{"compound": "0.25 ML O(fcc)/Ir(111)-(2×2)", "system": "surface Ir atom (bonded to 9 Ir, and to O and C of the adsorbate; 1.2 Å below the adsorbate-free surface's top heavy atom) beside intact adsorbed Co(CO)3(NO), θ = 0.98 nm⁻²", "method": "RPBE ΔSCF on r²SCAN+rVV10 geometries", "remark": "its lab check passed, but had no case like this; partly dissociated, with a bond stretched by over 18%; at best metastable, as a reacted form is lower", "Ir 4f7/2 core-level binding energy (CLBE, Fermi-level reference, aligned to one measured peak) [eV]": 60.39, "ΔBE(Ir 4f7/2) vs. the substrate peak [eV]": -0.42}